Formula & Space group & Method & Bulk modulus [GPa] \\
\hline
MnCoF2Cl2 & Cmmm & MACE-MPA-0 (machine-learned potential) & 73 \\